1. V₃P [Pm3̄n]: PBEsol, Reuss's bound at 300 K PBEsol-calculated K_Reuss at 300 K 223.1 GPa
2. zirconium dichloride [C2/m], temperature: 600, bands: hse06, doping: 20: Boltzmann transport with scattering in proportion to the density of states (r2SCAN's bands fitted to HSE06's, with spin-orbit coupling) Seebeck coefficient at 600 K and an electron concentration of 10²⁰ cm⁻³ with a scattering rate proportional to the density of states -322 μV K⁻¹, Seebeck coefficient at 600 K and a hole concentration of 10²⁰ cm⁻³ (scattering rate proportional to the DOS) 221 μV K⁻¹
3. LuIrP [Pnma]: r²SCAN width of the photon-energy interval showing hyperbolic behaviour 0.00 eV, CIE 1976 a,b chroma 4, L* value 72, a* value 4, b* (yellowness/blueness) 3, minimum ħω_p over polarizations 2.22 eV
4. Rb₂TlAgBr₆ [P2₁/c]: r2SCAN+rVV10 hole effective mass in the heaviest direction 1.19 m0, energy separation to the next band at the valence band maximum 0.04 eV, minimum energy separation to the next conduction band for states near the CBM 1.25 eV, smallest separation ΔE_min to the next band for near-edge hole states 0.00 eV, magnitude of the exchange splitting of the conduction band edge 0.00 eV, energy separation between the VBM and the opposite-spin valence band edge 0.00 eV
5. Ba2IrPtBr [P-6m2]: LDA total magnetic moment per atom 0.00 μ_B/atom
6. rock-salt ThC [Fm-3m]: r2SCAN with spin-orbit coupling E_inv (r2SCAN, negative for inverted bands) -1.88 eV
7. smithsonite (ZnCO3) [R-3c]: r²SCAN electron density-of-states effective mass 1.15 m0, electron effective mass in the lightest direction 0.59 m0, electron effective mass in the heaviest direction 1.14 m0, energy separation to the next conduction band at the CBM 0.51 eV, hole density-of-states effective mass 5.60 m0, minimum eigenvalue of the hole effective-mass tensor 1.46 m0
8. potassium peroxydicarbonate [P1̄]: HSE calculated VBM–CBM gap 6.53 eV
9. Rb₄KF₅ [I4/m]: r²SCAN mass density 3.65 g/cm3, E_coh 3.70 eV per atom
10. KCoO₂ [R3̄m]: r2SCAN+U mass density 4.90 g/cm3, E_hull (compound itself excluded from the hull) 76 meV/atom; vs measured: KCoO2 (tetragonal, P4/nmm): density = 3.65 g/cm³ (powder, directly measured, not X-ray density)
11. TiTa₂W [F4̄3m]: r2SCAN+rVV10 ΔHf 0.05 eV per atom
12. Rb₂TlIBr₂ [P3̄m1]: r²SCAN total magnetic moment per atom 0.00 μ_B/atom